DFT results

Within DFT (r2SCAN), an Y4Au5In(110) slab in P4/mmm (slab thickness = 7.5 Å) is found to have an average nearest-neighbor distance of 2.978 Å, a vertical distance between the film's topmost and bottommost nuclei of 5.366 Å and a smallest interatomic separation of 2.925 Å.